Computed values

## CoRu2Fe (P4/mmm, #123)
PBEsol results
DOS near EF (about ±0.2 eV): 1.264 states/eV per atom
⟨vF⟩: 3.874 10⁵ m/s
spin polarization near the Fermi level: -4.35 %
maximum local spin moment: 0.477 Bohr magnetons
element-resolved orbital moment for the most magnetic element: 0.015 Bohr magnetons